Task: estimate the r2SCAN+U result for K$_{13}$Fe$_4$O$_{17}$ in P$\bar{1}$, #2.
Answer: computed least direct gap 0.55 eV

Q: What does r2SCAN linear response, mean field give for CsMnHfAsS$_2$ in Cmcm, #63 (transition: Néel)?
A: The mean-field Néel temperature by linear response is 669 K.

Task: estimate the DFT-r2SCAN result for Sc3Au4Al2 in Amm2.
Answer: magnetic moment 0.00 μB per atom

Q: What does DFT-HSE06 give for Tl2PbF6 in P-3m1?
A: The computed band gap is 4.23 eV.